Computed values

1. HP-bismuth(III) oxide: r2SCAN mean phonon frequency (Bi) 104 cm-1, mean phonon frequency (O) 342 cm-1
2. pyrochlore samarium zirconate: r2SCAN mean phonon frequency (Sm) 114 cm-1, mean phonon frequency (Zr) 222 cm-1, mean phonon frequency (O) 407 cm-1
3. O12Rh2Se4Sr [P2/m, no. 10]: r2SCAN mean phonon frequency (Sr) 125 cm-1, mean phonon frequency (Rh) 249 cm-1, mean phonon frequency (Se) 257 cm-1, mean phonon frequency (O) 447 cm-1
4. HfZrO4 [I41md]: r2SCAN mean phonon frequency (Hf) 153 cm-1, mean phonon frequency (Zr) 218 cm-1, mean phonon frequency (O) 433 cm-1
5. Cs2SeBr4 [I4/mmm]: r2SCAN+rVV10 mean phonon frequency (Cs) 55 cm-1, mean phonon frequency (Se) 122 cm-1, mean phonon frequency (Br) 89 cm-1
6. In7RhGeO8 [F-43m]: r2SCAN mean phonon frequency (In) 141 cm-1, mean phonon frequency (Rh) 223 cm-1, mean phonon frequency (Ge) 286 cm-1, mean phonon frequency (O) 406 cm-1
7. purpurite (manganese(III) phosphate): r2SCAN+U mean phonon frequency (Mn) 266 cm-1, mean phonon frequency (P) 632 cm-1, mean phonon frequency (O) 519 cm-1
8. B2Co3Gd [P6/mmm, no. 191]: r2SCAN mean phonon frequency (Gd) 120 cm-1, mean phonon frequency (Co) 234 cm-1, mean phonon frequency (B) 503 cm-1
9. Co3Cs4F10 [P-1, no. 2]: r2SCAN+U mean phonon frequency (Cs) 66 cm-1, mean phonon frequency (Co) 216 cm-1, mean phonon frequency (F) 240 cm-1
10. O6Sc3V [R-3, no. 148]: r2SCAN+U mean phonon frequency (Sc) 286 cm-1, mean phonon frequency (V) 304 cm-1, mean phonon frequency (O) 425 cm-1
11. BeHgSe2 [Pna2_1, no. 33]: r2SCAN mean phonon frequency (Hg) 62 cm-1, mean phonon frequency (Be) 439 cm-1, mean phonon frequency (Se) 156 cm-1
12. Cu2HgSnSe2S2 [C2]: r2SCAN mean phonon frequency 152 cm-1, Debye temperature of the mean phonon frequency 292 K, widest phonon gap 32 cm-1, zero point energy 28.3 meV/atom, isochoric specific heat at 298 K 0.282 J/(g K)
13. AgO6RuTe [P-31c, no. 163]: r2SCAN mean phonon frequency (Ag) 90 cm-1, mean phonon frequency (Ru) 256 cm-1, mean phonon frequency (Te) 227 cm-1, mean phonon frequency (O) 444 cm-1
14. AgCuFeF6 [C2/c]: r2SCAN+U mean phonon frequency (Ag) 83 cm-1, mean phonon frequency (Cu) 203 cm-1, mean phonon frequency (Fe) 267 cm-1, mean phonon frequency (F) 281 cm-1
15. Al3Zr4 [P6/mmm, no. 191]: r2SCAN mean phonon frequency (Zr) 155 cm-1, mean phonon frequency (Al) 264 cm-1
16. CdHg2S3 [Cc, no. 9]: r2SCAN+rVV10 mean phonon frequency (Hg) 55 cm-1, mean phonon frequency (Cd) 98 cm-1, mean phonon frequency (S) 244 cm-1